First-principles data

[RPBE] the Σ15 (5-12)[11-2] symmetric tilt grain boundary in bcc Fe (remark: not checked against measurements): work of separation = 3.09 J m-2
[DFT (PBEsol)] the Σ3 (112)[1-10] symmetric tilt grain boundary in bcc W (remark: not checked against measurements): work of separation = 6.84 J m-2
[r2SCAN meta-GGA] Σ11 (441)/(-2-25)[1-10] asymmetric tilt grain boundary in diamond-cubic Si (remark: not checked against measurements; may not be converged): work of separation = 2.66 J m-2
[r2SCAN meta-GGA] [11̄00] symmetric tilt grain boundary with (224̄3) boundary plane in hcp Ti (remark: not checked against measurements; r2SCAN puts another bulk phase lower; the boundary is a wide layer): work of separation = 3.60 J m-2
[RPBE] Σ27 (552)[1-10] symmetric tilt grain boundary in CsCl-type NiAl (remark: not checked against measurements; the cut leaves faces that lie above the crystal's plain ones): work of separation = 2.38 J m-2
[DFT (PBEsol)] asymmetric Σ3 (111̄)/(1̄1̄5) tilt boundary about [11̄0] in face-centred cubic gold (remark: not checked against measurements; a lower structure may exist): work of separation = 1.79 J m-2
[RPBE] Σ25 (534)[11-2] symmetric tilt grain boundary in CsCl-type RhAl (remark: not checked against measurements): work of separation = 2.56 J m-2
[r2SCAN meta-GGA] (314̄3) twin boundary in hcp rhenium (remark: not checked against measurements): work of separation = 5.70 J m-2
[DFT (PBEsol)] D022 Al3Ti(112) / 7.3 O atoms per nm² / D022 Al3Ti(112) junction, stacking from bottom to top, close-packed rows parallel, leads aligned (remark: the same calculation in r2SCAN missed its lab check; an idealized interface; a lower structure may exist): W_sep at the weakest cut = 1.78 J m-2
[DFT (PBEsol)] the Σ13 (52-70)[0001] symmetric tilt grain boundary in hcp Ru (remark: not checked against measurements): work of separation = 5.47 J m-2
[r2SCAN meta-GGA] WC-type WC (314̄3) twin boundary (remark: not checked against measurements): work of separation = 5.02 J m-2
[RPBE] Σ59 [11̄0](553) STGB in FCC Cu (remark: not checked against measurements): work of separation = 1.78 J m-2
[DFT (PBEsol)] (013) twin grain boundary in MnP-structure NiSi (remark: not checked against measurements; the work of separation may be too high; may not be converged): work of separation = 3.52 J m-2
[r2SCAN meta-GGA] Σ61 (11 1 0)[001] symmetric tilt grain boundary in bcc Ta (remark: not checked against measurements): work of separation = 4.56 J m-2
[RPBE] Σ57 (445)[1-10] symmetric tilt grain boundary in CsCl-type IrAl (remark: not checked against measurements): work of separation = 2.76 J m-2
[r2SCAN meta-GGA] the Σ13 (510)[001] symmetric tilt grain boundary in fcc Rh (remark: not checked against measurements): work of separation = 3.97 J m-2